Simulation summary

| Crystal | Symmetry | Theory | W-site bond length averaged over the 13 nearest neighbours [angstrom] |
|---|---|---|---|
| WSbBi | C2/m | r2SCAN+rVV10 | 2.969 |